When aqueous [Y(HO2)(OH)(H2O)5]⁺ (distorted dodecahedral, singlet, ligand bound by 1 O and 1 OH, protonated at coordinated O; ligand, in any protonation state: peroxide) is calculated with B3LYP-D4/C-PCM with no outer waters, the largest harmonic wavenumber is 3851 cm-1.

We ran r2SCAN on an O vacancy holding one H in amorphous In-Ga-Sn-Zn oxide (In:Ga:Sn:Zn = 2:1:1:2) (Sn–H–In bridge in charge state +1, Sn–H 1.82 Å, H–In 1.94 Å, min. H···O separation 2.43 Å) (remark: a learned potential made the glass; this method's wavenumbers just missed their lab check) and found that its highest harmonic wavenumber of H is 1694 cm-1 and its QTAIM charge of H is -0.45 e.

When the reaction N-H* + PCl3 → N-PCl2* + HCl on amorphous Si2N2O with 1.7 NH2, 3.4 OH and 3.4 NH per nm² (1.18 nm² cell, gas at 10 Pa) is calculated with transition-state theory on optB88-vdW//r2SCAN+rVV10 (remark: r2SCAN+rVV10 missed its lab check on sticking probabilities; its edge-sharing tetrahedra may be unusually reactive; one patch of a glass that a learned potential made; the adsorbed by-product has given its proton to another atom; the saddle covers only part of the step; the slab has a lower form), the log10(net TOF / s⁻¹) at 150 °C, without competing reactions is -4.9, the log10(net TOF / s⁻¹) at 250 °C, without competing reactions is -4.2, the log10(net TOF / s⁻¹) at 350 °C, without competing reactions is -3.7 and the log10(net TOF / s⁻¹) at 450 °C, without competing reactions is -3.3.

We ran ωB97M-V//r2SCAN+rVV10 on the reaction Ni(NMe3)* + 2 Cl* → Ni vacancy + NiCl2(NMe3)(g) at a top Ni atom (originally bonded to 5 Cl) on NiCl$_2$ surface with (10$\bar{1}$4) orientation (surface area of 1.44 nm² per cell) (remark: not checked against measurements) and found that its desorption energy (E$_{des}$) of the etch product is 3.34 eV.

When a free-standing (010) slab of antipolar orthorhombic (Pbca) HfO$_2$ with 6 cation layers (orientation given for a 10.0 × 5.2 × 5.0 Å bulk cell, each surface carrying 5 adsorbed H$_2$O per 50 Å²) is calculated with PBEsol on r2SCAN+rVV10 geometries (remark: the same calculation in r2SCAN+rVV10 missed its lab check), the surface energy (mean of both faces, relative to the crystal and free H2O at 0 K) is -0.32 J/m2 and the integral adsorption energy per H$_2$O, starting from the uncovered film (negative for exothermic uptake) is -1.340 eV.

We ran r2SCAN ΔSCF on HSE06 geometries on the mean line of the regular O atoms inside the amorphous Al2O3 in a stack of Al$_2$O$_3$ on InGaZnO$_4$ (both amorphous) (remark: one small model of the interface; the band offset between the layers probably has the wrong sign) and found that its core-level shift (CLS) of O 1s from its mean binding energy at interior sites of the amorphous InGaZnO$_4$ is 0.54 eV.

When P incorporated on the Mg sublattice in rutile magnesium fluoride is calculated with HSE06, the photoluminescence linewidth at 300 K for recombination of a valence-band hole with the defect in charge state 0 is 1.03 eV.

When the aqueous cleavage of the Ge-O bond of Ge(OH)3-OSi(OH)3 (a cluster model of SiGe's oxide) by H2O2 (keeping its O-O bond) (3 extra explicit H2O, [etchant] = 1 M, associative pathway) is calculated with LC-ωPBE-D3(BJ)/SMD//B3LYP-D4 (remark: this method missed its lab check), the Gibbs free energy barrier at 25 °C (largest rise from the reactants or any preceding minimum) is 59.4 kJ mol⁻¹ and the decadic logarithm of the Eyring–Polanyi rate per bond in s⁻¹ at 25 °C with etchant at 1 mol dm⁻³ is 2.4.

When the gas-phase ion-pair formation e⁻ + Si(OMe)3(OiPr) → Si(OMe)3⁻ + OiPr⁺ (rearranged) + e⁻ is calculated with B2GP-PLYP-D3(BJ)//ωB97X-D3(BJ) (remark: not checked against measurements), the reaction threshold energy from thermochemistry at 0 K is 9.72 eV.

We ran ωB97M-V//r2SCAN+rVV10 on the reaction [C4H10O3P]* + Ru(dmbd)(CO)3 → [C4H10O3P]Ru(dmbd)(CO)2* + CO (Ru(dmbd)(CO)3 = tricarbonyl(2,3-dimethylbutadiene)ruthenium) at a full inhibitor layer of butylphosphonic acid (bound by BuPO3H2 + OH* → PC4H10O3* + H2O; 3.4 per nm²), less one molecule per cell, on non-crystalline SiO$_2$ with 4.1 surface OH groups per square nanometer (A = 1.45 nm² per cell) (remark: not checked against measurements; one patch of a glass that a learned potential made; the reference layer relaxed to a lower form; the slab has a lower form) and found that its reaction energy from the separated reactants to the adsorbed products is 0.35 eV and its reaction energy to the fully separated products, referenced to the separated reactants is 0.55 eV.

When the surface reaction RuF5* + Al* → RuF4* + AlF* on the Al-terminated RuAl(100) surface is calculated with harmonic transition-state theory on optB88-vdW//rev-vdW-DF2 (remark: the same calculation in rev-vdW-DF2 missed its lab check on barriers; the saddle is only one stage's, and another may be higher; DFT didn't follow the whole path), the 200 °C forward rate constant per site at unit coverages, log10(k/s⁻¹) is 9.7, the 300 °C forward rate constant per site at unit coverages, log10(k/s⁻¹) is 10.2, the 400 °C forward rate constant per site at unit coverages, log10(k/s⁻¹) is 10.6 and the log10 of the reverse reaction rate per site in s⁻¹ at unit coverages and 300 °C is -7.0.

When a free-standing 3.05 nm thick (10-10) film of Ru [P63/mmc] (26 atomic layers, both faces Ru-terminated and cut 0.78 Å above the next layer, 300 K, current along [0001]) is calculated with RPBE on rescaled r2SCAN geometries (remark: not checked against measurements; functionals differ widely on its moments), the ballistic conductance divided by width (G$_b$/W) is 46.1 G₀/nm, the ballistic conductance per unit area is 1.16 ×10¹⁵ S/m², the ballistic G/A as a fraction of the bulk value is 0.703, the conductivity relative to bulk at the same constant relaxation time is 0.503 and the majority-spin fraction of the ballistic conductance is 51 %.